Relaxed structures from a DFT study of Y on Zr's site next to Y on Zr's site in ZrO2 (P21/c)

They can include metastable forms, forms that only their symmetry keeps from distorting, and reference structures, such as a clean host or a free molecule. Many lattices were held, and may come from another functional. Learned potentials proposed many of the starting structures, and made any amorphous part.

A supercell with the defect (96 O, 2 Y and 46 Zr atoms, charge -1, net moment 1 μB), relaxed in HSE06:
144
Lattice="-4.2917 -10.4497 -5.2508 4.2917 -10.4497 5.2508 -11.1685 5.2249 5.2802" pbc="T T T"
Zr -3.381 -10.22 -3.717
O -4.961 -9.109 -2.726
O -4.508 -11.789 -2.48
O -4.509 -6.578 -2.507
O -2.632 -14.773 -1.841
O -7.779 -9.564 -1.822
O -2.624 -9.551 -1.829
O -2.633 -4.366 -1.82
Zr -6.063 -10.672 -1.521
Zr -6.066 -5.446 -1.525
Zr -3.827 -13.278 -1.102
Zr -8.966 -8.06 -1.086
Zr -3.831 -8.058 -1.102
O -2.107 -17.374 -0.775
O -7.256 -12.173 -0.791
O -2.129 -12.16 -0.8
O -7.248 -6.957 -0.801
O -12.392 -6.944 -0.771
O -2.116 -6.945 -0.805
O -5.393 -14.395 -0.117
O -0.297 -14.385 -0.147
O -10.52 -9.185 -0.099
O -5.393 -9.184 -0.119
O -0.261 -9.142 -0.129
O -10.52 -3.967 -0.1
O -5.397 -3.962 -0.112
O -0.229 -3.957 -0.108
O -0.161 -19.528 -0.036
O -4.935 -11.715 0.136
O -10.068 -6.501 0.141
O -4.925 -6.492 0.11
O -3.071 -13.944 0.802
O -8.202 -8.725 0.813
O -3.083 -8.713 0.799
O -13.303 -3.522 0.822
O -8.198 -3.501 0.805
O -3.077 -3.506 0.818
Zr -1.327 -18.056 1.105
Zr -6.498 -12.843 1.108
Zr -1.346 -12.848 1.085
Zr -11.641 -7.616 1.118
Zr -6.486 -7.617 1.101
Zr -1.384 -7.57 1.087
Zr -11.627 -2.393 1.134
Zr -6.479 -2.4 1.11
Zr -1.34 -2.399 1.087
Zr -4.25 -15.445 1.54
Zr 0.9 -15.446 1.521
Zr -4.248 -10.231 1.53
Zr 0.73 -10.135 1.515
Zr -9.389 -5.005 1.54
Zr -4.266 -5.001 1.526
Zr 0.907 -4.997 1.521
Zr -4.241 0.225 1.53
Zr -9.395 -10.221 1.556
O -2.537 -16.55 1.836
O -7.684 -11.342 1.843
O -2.533 -11.34 1.833
O -7.663 -6.097 1.808
O -2.545 -6.09 1.831
O -2.523 -0.879 1.812
O -12.841 -6.128 1.864
O -7.665 -0.906 1.857
O -5.81 -14.324 2.519
O -0.668 -14.325 2.504
O -10.958 -9.099 2.524
O -5.808 -9.105 2.5
O -0.794 -9.065 2.491
O -10.962 -3.897 2.534
O -5.809 -3.878 2.513
O -0.669 -3.877 2.505
O -5.803 1.345 2.518
O -0.2 -11.772 2.734
O -5.347 -6.579 2.718
O -0.216 -6.547 2.749
O -5.348 -17.019 2.77
O -10.504 -11.763 2.779
O -5.353 -11.794 2.76
O -10.514 -6.562 2.759
O -10.49 -1.382 2.774
O -5.344 -1.345 2.764
O -8.616 -14.772 3.446
O -3.486 -14.783 3.438
O -3.494 -9.579 3.435
O -8.622 -9.549 3.449
O 1.524 -9.48 3.362
O -8.618 -4.308 3.412
O -3.497 -4.343 3.439
O -8.576 0.912 3.438
Zr -6.919 -15.894 3.745
Zr -6.902 -10.677 3.735
Zr -1.783 -10.671 3.739
Zr -12.085 -5.451 3.736
Zr -6.909 -5.455 3.73
Zr -1.776 -5.431 3.736
Zr -12.059 -0.22 3.747
Zr -12.082 -10.663 3.756
Zr -6.909 -0.222 3.753
Zr -4.656 -8.048 4.148
Zr -9.797 -13.263 4.182
Zr -4.678 -13.284 4.171
Zr 0.482 -13.292 4.156
Zr -9.831 -8.045 4.173
Zr 0.451 -8.025 4.164
Zr -9.817 -2.849 4.167
Zr -4.679 -2.841 4.17
Zr -9.829 2.403 4.168
O 2.179 -12.267 4.431
O -2.925 -6.972 4.442
O -8.142 -6.906 4.397
O -8.095 -12.159 4.483
O -2.962 -12.171 4.467
O -8.124 -1.714 4.491
O -6.158 -9.251 5.111
O -1.092 -9.18 5.146
O -6.254 -3.943 5.141
O -5.693 -6.444 5.299
O -10.933 -11.683 5.397
O -5.765 -11.749 5.4
O -0.636 -11.719 5.378
O -10.99 -6.457 5.379
O -0.645 -6.469 5.398
O -10.945 -1.266 5.4
O -5.785 -1.269 5.402
O -10.904 3.93 5.471
O -9.186 -8.713 6.062
O -3.907 -8.714 6.07
O 1.249 -8.727 6.05
O -9.043 -3.589 6.058
O -3.91 -3.503 6.057
O -9.045 1.7 6.062
Y -7.269 -7.711 6.344
Zr -2.198 -7.614 6.372
Zr -7.339 -2.387 6.377
Zr -5.067 -10.251 6.808
Zr -5.107 -5.022 6.793
O -8.683 -6.071 7.023
O -8.528 -11.331 7.097
O -3.361 -6.096 7.086
O -8.564 -0.92 7.116
O -6.617 -3.822 7.755
O -6.606 -9.214 7.852
O -6.129 -6.57 8.006
Y -7.777 -5.359 9.055
